crystal & theory & result \\
\hline
Cc Ga2Se3(010) on F-43m YNiSb(110) & r²SCAN+rVV10 & work of separation W_sep 1.35 J/m2; shortest nearest-neighbor distance across the interface 2.21 Å; interface dipole Δ 0.902 eV \\
Ba3W2O9(01-12) on BaSnO3(110) & r²SCAN+rVV10 with HSE06 band edges & hole barrier from the film into the substrate -0.124 eV; electron barrier from the substrate into the film 2.21 eV \\